Calculated properties

Calculations on a N interstitial defect (Nᵢ) in ordered Hf₀.₅Zr₀.₅O₂ (Pc) (polar orthorhombic phase, Hf and Zr in alternate (001) planes, charge +2, spin 1/2, about C1 symmetry, nucleus: O with 2 Hf at 2.14 to 2.30 Å, 2 Zr at 2.20 to 2.21 Å and 1 N at 2.36 Å, 2.36 Å from the atom with the most spin) with hybrid DFT (HSE06) yield a principal ¹⁷O hyperfine value (smallest in size) of -7.57 MHz, a principal ¹⁷O hyperfine value (middle in size) of -7.66 MHz, a principal ¹⁷O hyperfine value (largest in size) of -25.6 MHz and a core-polarization part of the isotropic ¹⁷O hyperfine coupling of 4.61 MHz.

With B3LYP-D4/C-PCM, we obtain for the first transition state in the aqueous cleavage of the Al-O bond of Al(OH)2(H2O)-OSi(OH)3 (a cluster model of a silicate of Al) by two HF (3 further explicit waters, etchant at 1 mol/L, its parts already together, a path on which the metal first binds the new group; at this point: Al-F forms and H transfer) a Al-O distance (bond to the leaving group) of 1.725 Å, a magnitude of the imaginary frequency of 81 cm-1, a Al-F distance (forming bond) of 2.614 Å and an angle between the forming bond and the bond to the leaving group of 82 degrees.

Calculations on HCl on mono-H-terminated Si(100)-(2×1), both dimer atoms carrying one H each (0.85 intact molecules per nm²) with r2SCAN+rVV10 (remark: not checked against measurements) yield an adsorption energy (negative if bound) of -0.17 eV.

Calculations on Pca2₁ ZrO₂ with 6.25% Zn on cation sites, compensated by vacancies on 3.12% of O sites (fully relaxed, one Zr₃₀Zn₂O₆₂ special quasirandom structure (SQS), single-domain, x_1 along the long axis and x_3 along P, with P referenced to fluorite) with hybrid DFT (HSE06) (remark: not checked against measurements) yield a piezoelectric constant d33 of -0.6 pm/V, a piezoelectric constant d31 of -3.5 pm/V, a piezoelectric constant d32 of -2.7 pm/V, a piezoelectric constant d15 of -1.8 pm/V, a piezoelectric constant d24 of 10.3 pm/V and a piezoelectric constant d33,f of a clamped film (along c) of -2.29 pm/V.

Calculations on an In atom (with a share of the trapped electrons; neighbours O at 2.21, 2.25, 2.33 and 2.35 Å; nearest metal Ga at 3.17 Å; 1.75 Å from the defect) at an O vacancy (charge 0; the missing O was bonded to 2 In and 1 Ga; nearest metals In at 1.8 Å, In at 2.3 Å, Ga at 2.6 Å, Ga at 3.0 Å and Ga at 3.3 Å) in a-In–Ga–Zn–O with cation ratio In:Ga:Zn = 3:2:1 with DFT (r2SCAN) (remark: a learned potential made the glass; it may ionize in a larger cell) yield a gain of s electrons in the atom's sphere (relative to the same atom without the defect) of 0.21.

Calculations on polar orthorhombic (Pca21) ZrO2 with Sr on 3.12% of the cation sites and compensating vacancies on 1.56% of the O sites ((111) film at -1% biaxial strain, one quasi-random Zr31SrO63 cell, uniform polarization reversal with the polar and spacer layers swapping roles) with DFT (LDA) (remark: the same calculation in r2SCAN+rVV10 missed its lab check; real films switch at far lower fields) yield an intrinsic coercive field from the path's steepest slope (forward) of 8.8 MV/cm and an intrinsic coercive field from the path's steepest slope (backward) of 6.0 MV/cm.

Calculations on a surface O atom (bonded to H and 3 Hf; 3.4 Å below the adsorbate-free surface's top heavy atom) beside reacted acetic acid (split into C2H3O2 (on Hf) and H (on O)) on F-terminated amorphous HfO₂ (6.7 F nm⁻²) (adsorption density 0.84 nm⁻²) with r2SCAN+rVV10 (remark: one small patch, and a learned potential made the glass; the surface is metastable, as it has a lower form; other products may be lower) yield a bond length O-H of 0.97 Å, a shortest bond length O-Hf of 2.17 Å and a longest bond length O-Hf of 2.38 Å.

With HSE06 ΔSCF on r2SCAN+rVV10 geometries, we obtain for a surface Ti atom (bonded to 5 O; 1.6 Å below the surface's top heavy atom; one of 3 alike) of fluorinated anatase TiO2(001), with 4.7 terminal F per nm² (remark: its lab check passed, but had no case like this; the real surface's full reconstruction is left out; less sure for a transition metal in a compound) a core-level Ti 2p3/2 binding-energy shift (relative to the substrate's own line) of -0.26 eV.

With PBEsol + Landauer transport, we obtain for Al substituting for Ru at the asymmetric 52.2° grain boundary (3 -4 0)/(2 -11 10) (Σ75) in CsCl-type RuAl (lowest arrangement found, 5.99 antisite atoms per nm²) (remark: the same calculation in r2SCAN missed its lab check on pure metals' clean boundaries; includes any change in the boundary's own structure; a lower structure may exist; may depend on the cell's size; may not be converged) a specific resistance added to the clean boundary's of 1.34 fΩ m².

With RPBE//PBE0-D3(BJ), we obtain for the gas-phase reaction AlH2(EtCp) → AlH2(cyclo[C(CH2)CHCHCHCH]) + CH3 (remark: not checked against measurements) a reaction enthalpy at 298 K of 263.9 kJ/mol.

With r2SCAN+rVV10, we obtain for the (010) surface of NiSi (indexed in Pnma with b as the shortest axis), initially clean, following adsorption of 7.1 iodine atoms per nm² (cell area 1.13 nm²) (remark: a rebuilt layer, which a real surface needn't reach; the starting surface has a lower form) a number of broken back bonds in the cell of 9.

With LAK ΔSCF on r2SCAN geometries, we obtain for a Zn atom (neighbours O at 1.89, 1.92, 1.95 and 2.09 Å; nearest metal Ga at 2.91 Å; 2.39 Å from the defect) at interstitial H (charge +1; as a hydroxyl; nearest metals Zn at 2.4 Å, Zn at 2.6 Å, In at 2.7 Å, In at 2.7 Å and In at 2.8 Å) in a-In–Ga–Zn–O with cation ratio In:Ga:Zn = 2:2:1 (remark: not checked against measurements; a learned potential made the glass; without the cell's charged background, about 0.2 eV higher per unit of positive charge) a core-level Zn 2p binding-energy shift (relative to its element's mean in the defect-free film) of 0.09 eV.

Calculations on the isolated neutral N–Ti diatomic system (most stable electronic state found) with scalar-relativistic r2SCAN yield an energy of the next electron configuration found above the lowest (0.6 Å apart) of 0.85 eV, an energy of the next electron configuration found above the lowest (0.7 Å apart) of 0.08 eV, an energy of the next electron configuration found above the lowest (0.8 Å apart) of 0.05 eV, an energy of the next electron configuration found above the lowest (0.9 Å apart) of 0.30 eV, an energy of the next electron configuration found above the lowest (1 Å apart) of 0.66 eV and an energy of the next electron configuration found above the lowest (1.1 Å apart) of 0.87 eV.

Calculations on perovskite SrTiO₃:Cd (1 Cd_Sr per 8 f.u.) (stress-free, space group C2, pseudocubic axes a ≤ b ≤ c, single domain at 0 K and fixed strain) with r2SCAN+rVV10 with PBEsol's Born charges and ε∞ (remark: this method missed its lab check; a very soft mode makes the permittivity uncertain along one axis; functionals disagree on whether it's polar; the cell is polar, so this may be a frozen ferroelectric's response; omits the quantum motion that keeps real SrTiO3 non-polar) yield a lowest principal static permittivity of 188, a middle principal static permittivity of 345 and a highest principal static permittivity of 630.

With DFT (r2SCAN), we obtain for the vacancy–B complex (Vac_C–B_C) in carbon (Fd3̄m) (most stable configuration of each charge state) a relaxation volume (charge 0) of 1.6 Å³, a slope of the formation energy with tensile biaxial strain in the (001) plane (charge 0, minimum over orientations) of -117 meV/%, a slope of the formation energy with tensile biaxial strain in the (001) plane (charge 0, maximum over orientations) of -61 meV/%, a slope of the formation energy with tensile strain under uniaxial stress along [110] (charge 0, minimum over orientations) of -124 meV/% and a slope of the formation energy with tensile strain under uniaxial stress along [110] (charge 0, maximum over orientations) of 9 meV/%.

With RPBE//r2SCAN+rVV10, we obtain for the reaction O-H* + O-Zr(C5H5)(NMe2)2* → (O)2Zr(C5H5)(NMe2)* + HNMe2 (later ligand exchange; following O-H* + ZrCp(NMe2)3 → O-Zr(C5H5)(NMe2)2* + HNMe2; the grafted Zr is bonded to one O and two OH of the surface) on OH-terminated α-Al₂O₃(0001) with a bridging-OH coverage of 15.3 per nm² (surface supercell of 1.37 nm²) (remark: not checked against measurements) a reaction energy (to the separated products) of -1.02 eV, a reaction energy (to the separated products, at the best site found) of -1.26 eV, a reaction energy (to the adsorbed products, before desorption) of -0.35 eV and a desorption energy of the gaseous product of -0.68 eV.

With transition-state theory on optB88-vdW//r2SCAN+rVV10 (no better than guessing on published processes), we obtain for the initial uptake of tricarbonyl(trimethylenemethane)ruthenium after the inhibitor 3-hexyne (100 Pa; a full layer wherever it stays) on uncovered Ru(0001) vs. AlN(0001) with fractional coverages of 0.75 for NH₂ and 0.25 for NH₃ on the outermost Al sites (gas-phase precursor at a pressure of 10 Pa) (remark: r2SCAN+rVV10 missed its lab check on sticking probabilities; first steps on ideal surfaces, not a film's selectivity; this approach missed its lab check on selectivity; uptake on AlN may be too low; uptake on Ru(0001) is rough) a log10 of the uptake rate on Ru(0001) over that on AlN (150 °C) of -5.1, a log10 of the uptake rate on Ru(0001) over that on AlN (250 °C) of -4.4 and a log10 of the uptake rate on Ru(0001) over that on AlN (350 °C) of -3.9.

With RPBE, we obtain for diffusion of the Ru vacancy along the coincidence interface of RuAl(110) with Ta-terminated WC-type TaN(0001) (6:10 surface unit cells, twist angle 24.7°, in-plane strain in TaN of 1.6% and -0.5%) (remark: the same calculation in r2SCAN missed its lab check; an idealized interface) a segregation energy from the same defect in bulk RuAl (negative if bound) of -0.23 eV.

Calculations on gaseous GeHBr2 (name: dibromogermyl radical) with ωB97X-D3(BJ) yield a zero-point energy of 0.250 eV.

Calculations on an N dangling bond (backed by two Si) near the interface of Si₃N₄ on Si(001) (0.1 Å into the Si from interface 2, total charge 0, reaction: N-H → bare N + H in a nearby bond) with HISS + transition-state theory with a kT/h prefactor (remark: one path at one site in one model; not checked against measurements) yield a log10 of the zero-point-corrected forward rate per second (at 125 °C) of -22.1, a log10 of the zero-point-corrected forward rate per second (at 400 °C) of -7.6, a log10 of the zero-point-corrected reverse rate per second (at 125 °C) of -0.5 and a log10 of the zero-point-corrected reverse rate per second (at 400 °C) of 5.2.

With HSE06 (partly with r2SCAN force constants) + T-matrix and Boltzmann transport, we obtain for a Si-on-In substitution (Si_In) in indium gallium zinc oxide (R3m) (ordered approximant, +1 charged defect, excl. free-carrier scattering, directional avg.) (remark: the same calculation in r2SCAN missed its lab check on dopants that give free carriers; the defect's scattering is probably a little low; the real, disordered material conducts heat much less well) a lattice thermal conductivity at 300 K (1e17 defects/cm³) of 25.4 W/(m K), a lattice thermal conductivity at 300 K (1e18 defects/cm³) of 25.4 W/(m K), a lattice thermal conductivity at 300 K (1e19 defects/cm³) of 25.0 W/(m K), a lattice thermal conductivity at 300 K (1e20 defects/cm³) of 22.4 W/(m K) and a lattice thermal conductivity at 300 K (1e21 defects/cm³) of 14.3 W/(m K).

With LAK on r2SCAN geometries, we obtain for a Zn atom (bonded to 5 O at 1.98 to 2.40 Å) in amorphous In-Zn oxide (In:Zn = 1:3) (defect-free, quenched sample 2) (remark: such values missed their lab check; a learned potential made the glass) a quadrupole coupling C_Q of ⁶⁷Zn of 19.6 MHz.

Calculations on interstitial Al in Al2Ca (Fd-3m) with LAK + defect scattering theory (remark: not checked against measurements; a host atom left its site as it relaxed) yield a residual resistivity in the dilute limit of 13.1 μΩ cm per at.%.

Calculations on P on Si's site in HfSiO4 (I41/amd) (in its lowest form at each charge) with DD-r2SCAN (remark: not checked against measurements) yield a relaxation volume (charge +1, Fermi level at the valence band top) of -1.8 Å³, a relaxation volume (charge +1, Fermi level at the conduction band bottom) of 2.1 Å³, a slope of the formation energy with tensile biaxial strain in the (001) plane (charge +1, Fermi level at the valence band top) of 0 meV/% and a slope of the formation energy with tensile strain under uniaxial stress along [100] (charge +1, Fermi level at the valence band top) of 0 meV/%.